* diamond-cubic Ge in Fd-3m, Ti_i, at the measured lattice, charge +2, spin 1, about C3v symmetry, nucleus: Ge with 4 Ge at 2.44 to 2.45 Å, 5.02 Å from the atom with the most spin, mean of 3 alike: HSE (remark: the isotropic part lacks core polarization) principal ⁷³Ge hyperfine value (smallest in size) -7.02 MHz, principal ⁷³Ge hyperfine value (middle in size) -7.07 MHz, principal ⁷³Ge hyperfine value (largest in size) -7.53 MHz
* zinc-blende GeSi in F-43m, F_i-B_Si, an ordered alloy, charge -1, spin 1/2, about C3v symmetry, nucleus: Ge with 1 F at 2.20 Å and 3 Si at 2.36 Å, with the most spin: HSE (remark: this charge is never the stable one; probably depends on the cell's size; the isotropic part lacks core polarization) principal ⁷³Ge hyperfine value (smallest in size) -40.1 MHz, principal ⁷³Ge hyperfine value (middle in size) -40.1 MHz, principal ⁷³Ge hyperfine value (largest in size) -87.3 MHz
* α-Al2O3, Ge_Al-Ge_Al, charge +1, spin 1/2, about C3 symmetry, nucleus: Ge with 6 O at 1.87 to 1.94 Å, part of the defect, 2.84 Å from the atom with the most spin: HSE (remark: this charge is never the stable one; the isotropic part lacks core polarization) principal ⁷³Ge hyperfine value (smallest in size) -0.02 MHz, principal ⁷³Ge hyperfine value (middle in size) 0.37 MHz, principal ⁷³Ge hyperfine value (largest in size) 0.37 MHz
* wurtzite AlN in P63mc, Ge on Al's site next to Ti on Al's site, charge +1, spin 1/2, about Cs symmetry, nucleus: Ge with 4 N at 1.86 to 1.89 Å, part of the defect, 3.24 Å from the atom with the most spin: HSE (remark: the isotropic part lacks core polarization) principal ⁷³Ge hyperfine value (smallest in size) -18.2 MHz, principal ⁷³Ge hyperfine value (middle in size) -18.3 MHz, principal ⁷³Ge hyperfine value (largest in size) -20.6 MHz